DFT results

Calculations on the Al2Ga3P2As3(100) surface (space group Imm2) (8.0-Å-thick slab) with r²SCAN+D3(BJ) (remark: doubtful: the k-points may have missed a band edge, or a crossing of bands) yield an electron affinity of 4.04 eV. With LDA, we obtain for FeMnPBr (space group Pmm2) (remark: doubtful: it includes the strain energy of another functional's geometry) a formation energy of -0.08 eV atom⁻¹. With HSE06@PBE, we obtain for the ordered In0.5Al0.5N(11-20) surface (space group P3m1) (8.3-Å-thick slab) a calculated band-gap energy of 1.98 eV. Experimentally, In0.5Al0.5N (alloy, wurtzite, P63mc) has an optical gap of 2.56 eV (film, sputtered on sapphire, degenerate n-type 10^20-10^21 cm-3, Burstein-Moss shifted). With PBE, we obtain for Zn2Ge2As3P (space group C2) a transverse wave speed cT in a polycrystalline solid of 2.868 km s⁻¹ and an elastic Debye temperature θD of 334.5 K. With rev-vdW-DF2, we obtain for a sheet of MnFeP2S6 (space group C2) (1 layer) a magnetic moment per atom of 0.81 μB per atom. Calculations on the hcp cobalt(0001) surface (14.1-Å-thick slab) with LDA yield a calculated band-gap energy of 0.00 eV. In the lab, bulk Co (P63/mmc) shows a band gap of 0 eV (a metal, no gap). Calculations on the WCoP(001) surface (space group Pnma) (6.7-Å-thick slab) with PBEsol yield an average nearest-neighbor distance of 2.235 Å, an extent of the slab's atomic coordinates along the surface normal of 5.446 Å and a shortest nearest-neighbor distance of 2.139 Å. With PBE, we obtain for C on the N site (site 4 of 5) in GaIn2Sc2N5 (space group Cm) (1/15 substitution) (remark: doubtful: it includes the strain energy of another functional's geometry) a substitution energy of 3.03 eV. Calculations on an isolated sheet of TiSSe (space group P3m1) (5 layers thick) with PBE+D3(BJ) (remark: doubtful) yield a work function Φ of 5.41 eV. With r²SCAN, we obtain for the B4N2PAs(11-20) surface (space group P3m1) (4.4-Å-thick slab) a DOS within ~0.2 eV of EF of 0.095 states/eV per atom. With PBEsol, we obtain for manganese copper nitride (space group R-3m) (remark: not the ground state) a volume of 10.3 Å³/atom. Calculations on an isolated sheet of alpha-titanium(III) chloride (space group R-3) (layer number N = 1) with optB86b-vdW (remark: doubtful: it includes the strain energy of another functional's geometry) yield a formation energy of -1.76 eV atom⁻¹.